DFT results

Q: What does DFT-PBEsol give for a neutral P interstitial in La4SbP2Se (P2/m) (32-atom cell, from the pure elements)?
A: The E_form is 1.26 eV.